Calculations on a shorted capacitor with a tetragonal BaTiO₃ (001) ferroelectric layer (P4mm) on SrRuO₃(001) and under SrMoO₃(001), each electrode SrO-terminated at the film (17 cation planes thick, ending in TiO2, cubic perovskite SrRuO3 and cubic perovskite SrMoO3 strained to fit the film, abrupt single-domain model, polarized away from the top interface, at the interface that the polarization points toward) with r²SCAN+rVV10 (remark: not checked against measurements) yield an areal density of contacts from the film's Ti to the electrode's O of 6.4 per nm², a shortest length of contacts from the film's Ti to the electrode's O of 1.82 Å, a mean length of contacts from the film's Ti to the electrode's O of 1.82 Å, an areal density of contacts from the film's O to the electrode's Sr of 25.4 per nm², a shortest length of contacts from the film's O to the electrode's Sr of 2.83 Å and a mean length of contacts from the film's O to the electrode's Sr of 2.83 Å.